I41/amd Mo2N(001) on P-1 Nb2Se9(001)
functional: r2SCAN+rVV10
remark: this method failed a lab check: work of separation
work of separation: 2.41 J m-2

Pb(100) [Fm3̄m] on top of YInO₃(101̄0) [P6₃cm], lattice match 2
functional: r2SCAN+rVV10
shortest film–substrate distance: 2.28 angstrom
interfacial dipole energy: 0.713 eV

CuGaSe₂(110) [I4̄2d]/Na₂HgO₂(110) [I4/mmm] interface
functional: r2SCAN+rVV10 with HSE06 band edges
valence band offset ΔEv (positive if lower in Na₂HgO₂): 2.29 eV
conduction band offset ΔEc (positive if lower in Na₂HgO₂): 0.866 eV

In₄BiAs₃ (space group P4̄3m), partner: MgO(001)
functional: r2SCAN+rVV10
interfacial adhesion work with MgO(001) computed using r2SCAN+rVV10: 0.36 J m-2
adhesion-to-cohesion ratio for contact with MgO(001) at the r²SCAN-rVV10 level: 0.32

Pt(100) [Fm3̄m] on top of AgTaF₆(001) [P4₂/mcm], lattice match 3
functional: r2SCAN+rVV10
shortest film–substrate distance: 2.51 angstrom
interfacial dipole energy: -0.286 eV

1L ZrS₃/VSe₂ interface
functional: r2SCAN+rVV10 with HSE06 band edges
remark: this method failed a lab check: a barrier's change between two contacts, against spectra
n-SBH: 0.511 eV
p-SBH: 1.51 eV

Pt(100) [Fm3̄m] on top of LuMg(100) [Pm3̄m]
functional: r2SCAN+rVV10
work of separation: 5.51 J m-2
shortest film–substrate distance: 2.49 angstrom
contact potential difference: 2.60 eV

Na(100) [Im3̄m]/PtO₂(110) [Pnnm] interface
functional: r2SCAN+rVV10 with HSE06 band edges
remark: this method failed a lab check: a barrier's change between two metals on one substrate
n-SBH: 1.04 eV
p-SBH: 1.07 eV

Ge(100) [Fd3̄m]/SrNb₂O₆(011) [P2₁/c] interface, lattice match 2
functional: r2SCAN+rVV10 with HSE06 band edges
valence band offset ΔEv (positive if lower in SrNb₂O₆): 3.45 eV
conduction band offset ΔEc (positive if lower in SrNb₂O₆): -0.388 eV

P63/mmc Zr(0001) on Fm-3m PbF2(111)
functional: r2SCAN+rVV10 with HSE06 band edges
remark: this method failed a lab check: a barrier's change between two metals on one substrate
n-SBH: 1.86 eV
p-SBH: 3.57 eV

Cmce P(010) on Fm-3m Li2O(111)
functional: r2SCAN+rVV10 with HSE06 band edges
valence band offset ΔEv (positive if lower in Li₂O): 1.08 eV
conduction band offset ΔEc (positive if lower in Li₂O): -5.20 eV

NiB(010) [Cmcm] on top of Cu₂ZnSiS₄(010) [Pmn2₁]
functional: r2SCAN+rVV10
shortest film–substrate distance: 2.03 angstrom
interfacial dipole energy: 0.111 eV